With r2SCANh, we obtain for HgZn$_{2}$Te$_{3}$ in P1 a calculated bandgap energy of 1.0 eV.
With DD-PBE0, we obtain for NbLa$_{2}$KO$_{6}$ in R3 a calculated bandgap energy of 6.0 eV.
Measurements on unstrained PdSe2 (Pbca) find a band gap of 0.4 eV (thermal gap). Calculations on 1T-palladium diselenide (+2% [1$\bar{1}$00] uniaxial strain) with HSEsol yield a calculated bandgap energy of 0.0 eV.
When unstrained PbTe (phase not stated) is measured, the band gap is 0.3 eV (298 K, from conductivity slope or optical absorption edge, not stated which). With TASK, we obtain for lead telluride (PbTe) in P6$_{3}$/mmc (+2% [0001] uniaxial strain) a calculated bandgap energy of 0.9 eV.
Calculations on monoclinic zinc tungstate (at 5 GPa) with mBEEF yield a calculated bandgap energy of 3.3 eV.
When unstrained MgTiO3 (R-3) is measured, the band gap is 3.7 eV (298 K). With PBEsol, we obtain for LiNbO3-type magnesium titanate in R3c (+0.75% [1$\bar{1}$00] uniaxial strain) a calculated bandgap energy of 3.5 eV.
With PBEsol, we obtain for Na2CaHfTe4 in P2/m (-1% biaxial strain in the (010) plane) a calculated bandgap energy of 0.2 eV.
With HSE06, we obtain for Cu$_{2}$PdK$_{2}$Cl$_{8}$ in C2/m a calculated bandgap energy of 2.2 eV.
Experimentally, BiNbO4 (phase not stated) has a band gap of 2.6 eV. With DSH, we obtain for BiNbO4 in I41/amd a calculated bandgap energy of 4.6 eV.
With LDA, we obtain for tantalum carbide (TaC) in P$\bar{6}$2m (using the TaN cell parameters) a calculated bandgap energy of 0.0 eV.
Calculations on MnCrAs$_{2}$ in Pmn2$_{1}$ ((100) biaxial strain, ε = +0.5%) with HSEsol (remark: doubtful: it relaxed to a cell whose proportions differ from the given one's by over 8%) yield a calculated bandgap energy of 0.0 eV.
Calculations on CaTa$_{3}$N in Cmcm with HSE06 yield a calculated bandgap energy of 0.0 eV.